Computed values

Task: estimate the PBE result for AuMn2 [#139] (transition: Néel).
Answer: energy of the spin-disordered state relative to the magnetically ordered state 304 meV per spin, local magnetic moment size in the magnetically disordered state relative to the ordered state 99 % and pressure of the spin-disordered paramagnetic state relative to the magnetically ordered state 2.2 GPa

Task: estimate the HSE06 under pressure (with r²SCAN's cells and pressures) result for CsMgAuSe2 [Cccm].
Answer: derivative of the HSE06 energy gap with respect to ln V 3.95 eV and HSE06 volume deformation potential of the minimum direct band gap 3.95 eV

Q: What does r²SCAN+rVV10 give for AgTmTe2 [#26]?
A: The heat of formation is -0.87 eV per atom.

Q: What does r²SCAN+U give for PtCoTl2F6 [#123]?
A: The largest atomic magnetic moment is 2.59 μB, the J_s is 0.00 T and the E(lowest non-FM order) − E(FM) is -111 meV per magnetic atom.